ordered Ga<sub>0.75</sub>Al<sub>0.25</sub>P [P-43m, cubic], Ag<sub>Al</sub>, atomically ordered alloy / HSE06 hybrid DFT / ZPL of the conduction-band-to-defect transition (initial charge state -1): 1.37 eV / lattice reorganization energy λ (e⁻ capture, initial q = -1): 0.19 eV / average vibrational quantum for electron capture by a centre of charge -1: 29 meV / lower bound on the HR factor for electron capture at charge -1: 6.4 / classical electron capture barrier ΔE<sub>b</sub> (initial charge -1): 1.87 eV / vertical emission energy for radiative electron capture by the -1 state: 1.18 eV